{"formula": "bare Mo(110)", "case": "ordered monolayer of the phosphonic acid C10H6F17O3P (R-PO(OH)2 → RPO3H* + ½ H2, R = 1H,1H,2H,2H-perfluorodecyl)", "xc": "rev-vdW-DF2", "remark": "not checked against measurements; a small difference, which magnifies errors", "incremental reaction energy per added molecule (2.38 → 2.86 nm⁻², negative if exothermic) [eV]": -3.8, "incremental reaction energy per added molecule (2.86 → 3.58 nm⁻², negative if exothermic) [eV]": -3.4}
{"formula": "gaseous Sn(OAc)⁻", "case": "triplet, rearranged, anion of: (acetato)tin", "xc": "r2SCAN-D4//ωB97X-D3(BJ)", "remark": "the singlet is spin-contaminated, so the true gap is probably about twice this", "triplet-to-singlet electronic energy change [eV]": 0.20}
{"formula": "gas-phase ion-pair formation e⁻ + ZrF2(NMe2)2 → ZrF2(NMe2)⁺ + NMe2⁻ + e⁻", "xc": "PBE0-D3(BJ)//ωB97X-D3(BJ)", "remark": "not checked against measurements", "0 K thermochemical limit for the reaction [eV]": 9.90}
{"formula": "ruthenium interstitial in amorphous Ga2O3", "case": "E_F at midgap", "xc": "r2SCAN", "remark": "not checked against measurements; a learned potential made the glass", "stable charge state q [e]": 3}
{"formula": "the first intermediate in the aqueous cleavage of the Si-N bond of Si(OH)3-NHSiH3 (a cluster model of silicon nitride) by H2O2 (keeping its O-O bond)", "case": "3 further explicit waters, etchant at 1 mol/L, associative path; at this point: adduct", "xc": "B3LYP-D4/C-PCM", "r(Si–N_leaving) [Å]": 1.782}
{"formula": "single Sn impurity atom in amorphous BN with sp² bonding", "case": "defect charge +1, ensemble average over cells", "xc": "r2SCAN", "remark": "not checked against measurements; the glass is a bond-switching model; a lower path may be missing; may be too low, as a lower state was found; charge or spin leaves the guest in some cells", "E_m for migration 10 Å away from the lowest-energy site [eV]": 3.34}
{"formula": "reaction [Ni(H2O)6]²⁺ + C6H4O2²⁻ ⇌ [Ni(C6H4O2)(H2O)4] + 2 H2O in aqueous solution", "case": "ligand, in any protonation state: catecholate", "xc": "ωB97M-V/C-PCM//B3LYP-D4 with no outer waters", "remark": "the same calculation in ωB97M-V/SMD missed its lab check; a structure keeps a stray imaginary mode", "log stability constant (log₁₀ K) at 25 °C": 35.1}
{"formula": "amorphous HfO2 with 6.7×10¹⁴ OH/cm²", "case": "reaction C5H9O2* + H* → tBuCOOH at a full inhibitor layer of pivalic acid (bound by tBuCOOH + OH* → C5H9O2* + H2O; 3.3 per nm²), supercell area of 1.19 nm²", "xc": "transition-state theory on r2SCAN+rVV10", "remark": "this method missed its lab check on layers' densities and losses; from a constrained structure, not a true saddle; one patch of a glass that a learned potential made; with estimated vibrations", "log10 of the net rate per site in s⁻¹ at 150 °C, ignoring competing reactions": -10.3, "log10 of the net rate per site in s⁻¹ at 250 °C, ignoring competing reactions": -4.7, "log10 of the net rate per site in s⁻¹ at 350 °C, ignoring competing reactions": -1.0, "log10 of the net rate per site in s⁻¹ at 450 °C, ignoring competing reactions": 1.7}
{"formula": "Ge-Si bond breaking by F⁻(aq) in SiGe modeled as a GeF3-SiH3 cluster", "case": "with 3 extra explicit water molecules and 1 M etchant, via an associative route", "xc": "r2SCAN-D4/SMD//B3LYP-D4", "remark": "this method missed its lab check; no saddle was found, so a constrained structure stands in for it; in ωB97M-V/SMD it lies below a neighboring minimum, so is no barrier from that side", "first transition-state free energy referenced to the reactants at infinite separation (germanium–fluorine bond formation, 25 °C) [kJ/mol]": 31.9}
{"formula": "dissociative ionization of gaseous TeOCl2 into TeOCl + Cl⁺ + 2 e⁻ by electron impact", "xc": "CCSD(T)//ωB97X-D3(BJ)", "remark": "not checked against measurements", "0 K thermochemical limit for the reaction [eV]": 15.54}
{"formula": "InGaZnO4 in a low-density amorphous state at 5.24 g/cm³", "case": "Zn atom (with a share of the trapped electrons; neighbours O at 2.01, 2.02 and 2.03 Å; nearest metal Zn at 2.56 Å; 1.86 Å from the defect) at an O vacancy holding one H (charge -1; as H on metal; the missing O was bonded to 1 In and 2 Zn; nearest metals In at 1.7 Å, Zn at 1.8 Å, Zn at 1.9 Å, Zn at 2.5 Å and Zn at 3.2 Å)", "xc": "r2SCAN", "remark": "a learned potential made the glass; metals trap two of the electrons, and in HSE06 such forms are almost never as stable as charge +1", "change in s-orbital occupation in the atomic sphere relative to the same atom in the defect-free structure": 0.05}
{"formula": "amorphous SiO2 with 4.1 OH per nm²", "case": "reaction [C2H3O2]* + MoO2Br2 → Br* + [C2H3O2]MoO2Br at a full inhibitor layer of acetic acid (bound by AcOH + OH* → C2H3O2* + H2O; 3.4 per nm²), 1.45 nm² cell, gas at 10 Pa", "xc": "transition-state theory on optB88-vdW//r2SCAN+rVV10", "remark": "not checked against measurements; a higher saddle may lie on the way; an unconfirmed saddle; one patch of a glass that a learned potential made; the slab has a lower form; with estimated vibrations", "log10(k/s⁻¹) from the adsorbed state at 400 °C": -0.4}
{"formula": "cleavage of the Si-O bond in the hydrogen silsesquioxane model cluster SiH(OH)2-OSiH3 by aqueous HF", "case": "with 3 extra explicit water molecules and 1 M etchant, via an associative route", "xc": "DLPNO-CCSD(T)/CBS//B3LYP-D4 plus ωB97M-V/SMD solvation", "remark": "this method missed its lab check", "Gibbs free energy of activation ΔG‡ at 25 °C for the greatest climb from the reactants or any previously reached minimum [kJ/mol]": 62.4, "log₁₀(k_TST/s⁻¹) per bond (25 °C, [etchant] = 1 M)": 1.9}
{"formula": "MoSi2(112) surface reaction MoOCl4* → MoCl4* + O* (tetragonal structure, Si-terminated slab, 12.1 at./nm² of preadsorbed O)", "case": "A = 1.24 nm²", "xc": "harmonic transition-state theory on rev-vdW-DF2", "remark": "this method missed its lab check on clean surfaces' barriers; the surface itself rearranges; an adsorbed state may be short-lived; it may split as it lands; the layer has a lower arrangement that the search missed; the barrier may be too high, as the path starts above the reactants' lowest state; may include a further rebuilding of the surface; may be too fast, as any rise to the separated fragments isn't counted", "200 °C forward rate constant, log10(k/s⁻¹)": -13.2, "300 °C forward rate constant, log10(k/s⁻¹)": -8.5, "400 °C forward rate constant, log10(k/s⁻¹)": -5.1}
{"formula": "trigonal Ni2Al3", "sg": "P-3m1, trigonal", "case": "copper interstitial", "xc": "PBEsol + defect scattering theory", "remark": "not checked against measurements", "direction-averaged residual resistivity per atomic percent in the dilute limit [μΩ cm per at.%]": 3.05}
{"formula": "dissociative ionization of gaseous CFClI2 into CFI2 + Cl⁺ + 2 e⁻ by electron impact", "xc": "PBE0-D3(BJ)//ωB97X-D3(BJ)", "0 K thermochemical limit for the reaction [eV]": 16.00}
{"formula": "gaseous ScCl2Br", "xc": "PBE0-D3(BJ)", "Sc-Cl internuclear separation (center-ligand) [Å]": 2.267, "Sc-Br internuclear separation (center-ligand) [Å]": 2.421, "IAO charge on the central Sc [e]": 1.29, "atoms-in-molecules (AIM) charge of the central Sc atom [e]": 1.98}
{"formula": "NbN", "sg": "P-6m2", "case": "Al migration by the vacancy mechanism, on Nb's site, paired with a vacancy of Nb, rich limits set by the pure elements or spontaneous vacancies, ignoring other compounds", "xc": "optB86b-vdW on r2SCAN geometries", "remark": "the same calculation in r2SCAN missed its lab check; diffusion in real samples may be far faster", "Q with thermal equilibrium vacancies (Nb-rich limit) [eV]": 5.98, "Q with thermal equilibrium vacancies (N-rich limit) [eV]": 3.31}
{"formula": "amorphous In-Ga-Zn oxide (In:Ga:Zn = 2:1:2)", "case": "O atom (bonded to 1 In and 3 Zn; 2.78 Å from the defect) at interstitial H (charge -1; as a hydroxyl; nearest metals In at 2.6 Å, In at 2.6 Å, Zn at 2.7 Å, Zn at 2.8 Å and Zn at 3.0 Å)", "xc": "HSE06 on r2SCAN geometries", "remark": "such values missed their lab check; a learned potential made the glass; it may ionize in a larger cell; metals trap two of the electrons, and in HSE06 such forms are almost never as stable as charge +1; includes a lasting rearrangement of the glass", "¹⁷O QCC (C_Q) [MHz]": 1.65}
{"formula": "hydroxylated w-ZnO(0001) with a bridging OH coverage of 5.6 nm⁻²", "case": "Zn atom (in C2H5O3Zn; bonded to O, and to 2 O of the surface) of the adsorbed product of the step O-ZnEt* + O3 → O-Zn(OOOEt)* (earlier: ZnEt2 binds at O-H and loses Et as C2H6), adsorbed at an areal density of 0.92/nm²", "xc": "r2SCAN ΔSCF on r2SCAN+rVV10 geometries", "remark": "not checked against measurements; the slab has an unscreened polarization field; the product may have lower forms", "core-level Zn 2p3/2 binding-energy shift (relative to Zn bonded to 2 C in gaseous ZnEt2) [eV]": -3.46, "initial-state part of the Zn 2p3/2 shift (relative to Zn bonded to 2 C in gaseous ZnEt2) [eV]": -2.55, "final-state (screening) part of the Zn 2p3/2 shift (relative to Zn bonded to 2 C in gaseous ZnEt2) [eV]": -0.91}
{"formula": "InGaZnO4 (R3m) with Zr on 25% of the Zn sites (3.1×10²¹ cm⁻³)", "case": "crystal with Ga and Zn in separate layers, periodic array of neutral dopants, at the undoped r2SCAN lattice, no spin-orbit coupling", "xc": "HSE06 on r2SCAN geometries", "remark": "this method missed its lab check", "rigid-band blue shift of the absorption edge of the undoped host at the same electron density [eV]": 2.753, "optical effective mass of the undoped host in the rigid-band approximation at the same electron concentration [mₑ]": 0.764, "unscreened intraband plasma energy ħω_p of the dopant-free host with the Fermi level rigidly shifted to the same electron density [eV]": 3.33}
{"formula": "adsorbate-free Si(001)-(2×1) surface whose three outermost layers are germanium", "case": "reaction PH3(g) → PH2* + H* (dissociative adsorption) at the two atoms of one dimer (bare Ge and bare Ge), surface supercell of 2.36 nm²", "xc": "RPBE//r2SCAN+rVV10", "remark": "not checked against measurements", "E_ads of the unreacted molecule (negative = bound) [eV]": -0.38, "reaction energy from separated reactants to product [eV]": -0.76}
{"formula": "amorphous In-Ga-Zn oxide (In:Ga:Zn = 2:1:1)", "case": "O atom (bonded to 3 In and 1 Ga; 2.87 Å from the defect) at an O vacancy (charge +2; the missing O was bonded to 2 In and 1 Ga; nearest metals In at 2.2 Å, Ga at 2.9 Å, Zn at 3.2 Å, In at 3.4 Å and Ga at 3.8 Å)", "xc": "r2SCAN", "remark": "not checked against measurements; a learned potential made the glass; without the cell's charged background, about 0.2 eV higher per unit of positive charge; with the core hole its sign may differ", "initial-state O 1s core-level binding energy shift relative to the O average in the defect-free film [eV]": 0.25, "change in the atom's initial-state O 1s binding energy on introducing the defect [eV]": 0.08}
{"formula": "flat, uncovered (100) face of RuSi in the CsCl structure, ending in a layer of Si atoms", "case": "1×1 lateral periodicity", "xc": "r2SCAN + Boltzmann transport", "remark": "this method missed its lab check on pure metals", "1 − p, with p the Fuchs specularity parameter (0 for specular reflection)": 0.622, "surface-scattering contribution to the resistivity–thickness product per surface, thick-film limit [μΩ cm nm]": 20.61, "complement of the specularity parameter, 1 - p, before structural relaxation (0 for specular scattering)": 0.762, "thickness-normalized surface resistivity contribution, Δρ·t per surface, thick film, hypothetical perfectly diffuse surface [μΩ cm nm]": 33.11}
{"formula": "elementary step CH3* + * → CH2* + H* on Ru(10-15)", "xc": "rev-vdW-DF2", "C–H distance in the transition state, breaking bond [Å]": 1.63, "ν_imag of the transition state (magnitude, slab frozen) [1/cm]": 843, "net Bader charge on the adsorbate in the activated complex [e]": -0.35, "E_ZPE(TS) − E_ZPE(IS) [eV]": -0.12}
{"formula": "reaction Rh(acac)(CO)2(g) + 19/4 O2(g) → Rh(s) + 3 CO2(g) + 4 CO(g) + 7/2 H2O(g)", "case": "acac: acetylacetonate", "xc": "RPBE//rev-vdW-DF2", "remark": "this method missed its lab check, putting depositions too far uphill", "ΔE_elec of reaction [eV]": -15.90, "reaction free energy at 200 °C with each gas at 1 bar [eV]": -19.31, "reaction free energy at 300 °C with each gas at 1 bar [eV]": -19.99, "reaction free energy at 400 °C with each gas at 1 bar [eV]": -20.65}
{"formula": "*CH3C(CH2)(CH3)N → *CH3C(CH3)N + *CH2 on the Al-terminated (110) facet of Al3Ta", "xc": "RPBE//rev-vdW-DF2", "remark": "not checked against measurements", "reaction energy at infinite separation of the adsorbed species [eV]": -0.40}
{"formula": "CuAl2", "sg": "I4/mcm", "case": "Cu vacancy", "xc": "RPBE + dilute-defect thermodynamics", "remark": "the same calculation in r2SCAN missed its lab check on diffusion in compounds", "effective formation energy at 300 °C in the stoichiometric crystal [eV]": 0.77, "Arrhenius formation energy at 300 °C in Al-rich material (0.2 at.% excess Al) [eV]": 0.39, "Arrhenius formation energy at 300 °C in Cu-rich material (0.2 at.% excess Cu) [eV]": 1.16}
{"formula": "gas-phase reaction MoCl5 + Si(OCH3)(OSiH3)3 → Mo(CH3O)Cl4 + SiCl(OSiH3)3", "case": "second reactant: a molecular model of a methoxy group; surface modeled: silica", "xc": "PW6B95-D3(BJ)//ωB97X-D3(BJ)", "remark": "not checked against measurements", "reaction enthalpy ΔH_r (298 K) [kJ/mol]": -21.1}
{"formula": "gas-phase dissociative ionization e⁻ + SiH2(OEt) → SiH2 + OEt⁺ (rearranged) + 2 e⁻", "xc": "ωB97M-V//ωB97X-D3(BJ)", "remark": "not checked against measurements", "0 K thermochemical limit for the reaction [eV]": 9.82}
{"formula": "amorphous TiO2 with 4.1×10¹⁴ OH/cm²", "case": "reaction O-[C5H13O2Si]* + Hf(NMe2)4 → O-Hf(NMe2)3* + [C5H13O2Si]NMe2 (Hf(NMe2)4 = tetrakis(dimethylamido)hafnium) at a full inhibitor layer of trimethoxy(propyl)silane (bound by Si(nPr)(OMe)3 + H* → SiC5H13O2* + CH4O; 2.0 per nm²), supercell area of 1.46 nm²", "xc": "r2SCAN+rVV10", "remark": "not checked against measurements; from a constrained structure, not a true saddle; one patch of a glass that a learned potential made", "saddle-point energy relative to the isolated reactants [eV]": -0.07, "activation energy from the adsorbed state [eV]": 0.82}
{"formula": "[Hf(OH)6]²⁻(aq) + C4H6O6(aq) ⇌ [Hf(C4H3O6)(OH)3(H2O)]²⁻(aq) + 2 H2O", "case": "ligand, in any protonation state: L-tartrate", "xc": "PBE0-D3(BJ)/SMD//B3LYP-D4 with 12 explicit outer waters", "remark": "not checked against measurements, and ωB97M-V/SMD's mean absolute error on binding constants is 1.8 log units; a structure keeps a stray imaginary mode", "decimal logarithm of the equilibrium constant K at 25 °C": 18.1}